DFT results

gas-phase reaction RuCp2 + Si(NH2)4 → Ru(NH2)Cp + Si(NH2)3(cyclo[CHCHCHCHCH]), second reactant: a molecular model of an amino group; surface modeled: silicon nitride
functional: PBE0-D3(BJ)//ωB97X-D3(BJ)
remark: not checked against measurements; another of the model's groups binds in the highest saddle, which may lie too low
transition-state enthalpy at 298 K (relative to the separated reactants, singlet path, step 1 of 2): 228.3 kJ/mol

the gas-phase ligand exchange Ni(CH2CHCH2)2 + AlCl3 → Ni(CH2CHCH2)Cl + Al(CH2CHCH2)Cl2
functional: PW6B95-D3(BJ)//ωB97X-D3(BJ)
remark: not checked against measurements; a lower saddle may exist
transition-state enthalpy at 298 K (relative to the separated reactants, singlet path, step 1 of 2): -46.8 kJ/mol

gas-phase protolysis Pt(MeCp)(CH3)3 + HCOOH → Pt(HCOO)(MeCp)(CH3)2 + CH4
functional: ωB97M-V//ωB97X-D3(BJ)
remark: this method missed its lab check on activation energies
transition-state enthalpy at 298 K (relative to the separated reactants, singlet path, step 2 of 2): 133.2 kJ/mol

gas-phase ligand exchange Rh(cod)Cp + AlCl3 → Rh(cod)Cl + AlCpCl2, cod: 1,5-cyclooctadiene
functional: PBE0-D3(BJ)//ωB97X-D3(BJ)
remark: not checked against measurements
transition-state enthalpy at 298 K (relative to the separated reactants, singlet path, step 1 of 2): -23.4 kJ/mol

the gas-phase addition WO2Cl2 + HCHO → W(HCOO)(OH)Cl2
functional: PBE0-D3(BJ)//ωB97X-D3(BJ)
remark: not checked against measurements; strong spin-orbit coupling is left out
transition-state enthalpy at 298 K (relative to the separated reactants, singlet path, step 1 of 2): 33.8 kJ/mol

vapor-phase ligand metathesis of Rh(CH2CHCH2)3 with BH3 giving RhH(CH2CHCH2)2 and BH2CH2CHCH2
functional: PBE0-D3(BJ)//ωB97X-D3(BJ)
remark: not checked against measurements; a lower saddle may exist
transition-state enthalpy at 298 K (relative to the separated reactants, singlet path, step 2 of 2): -34.2 kJ/mol

gas-phase H2 activation by RhH(CO)3 through oxidative addition to yield RhH3(CO)3
functional: PBE0-D3(BJ)//ωB97X-D3(BJ)
remark: the same calculation in ωB97M-V missed its lab check on activation energies; a lower saddle may exist
transition-state enthalpy at 298 K (relative to the separated reactants, singlet path, step 1 of 2): -3.2 kJ/mol

vapor-phase ligand metathesis of BBr3 with AlCl3 giving BBr2Cl and AlBrCl2
functional: CCSD(T)//ωB97X-D3(BJ)
remark: not checked against measurements; its basis overbinds saddles with such heavy atoms, so the barrier is probably too low
transition-state enthalpy at 298 K (relative to the separated reactants, singlet path, step 1 of 2): -20.5 kJ/mol

the gas-phase ligand exchange WF6 + BCl3 → WClF5 + BCl2F
functional: ωB97M-V//ωB97X-D3(BJ)
remark: not checked against measurements
transition-state enthalpy at 298 K (relative to the separated reactants, singlet path, step 1 of 2): 76.1 kJ/mol

vapor-phase ligand metathesis of MoF6 with BCl3 giving MoClF5 and BCl2F
functional: PBE0-D3(BJ)//ωB97X-D3(BJ)
remark: not checked against measurements
transition-state enthalpy at 298 K (relative to the separated reactants, singlet path, step 2 of 2): 40.8 kJ/mol

vapor-phase ligand-transfer reaction Ir(acac)(CO)2 + BH3 → IrH(CO)2 + BH2OC(CH3)(CHC(CH3)(O)), acac: acetylacetonate
functional: ωB97M-V//ωB97X-D3(BJ)
remark: not checked against measurements
transition-state enthalpy at 298 K (relative to the separated reactants, singlet path, step 2 of 2): -39.3 kJ/mol

gas-phase ligand exchange Ir(EtCp)(cod) + Al(CH3)3 → Ir(CH3)(cod) + Al(EtCp)(CH3)2, cod: 1,5-cyclooctadiene
functional: r2SCAN-D4//ωB97X-D3(BJ)
remark: not checked against measurements
transition-state enthalpy at 298 K (relative to the separated reactants, singlet path, step 1 of 2): 81.3 kJ/mol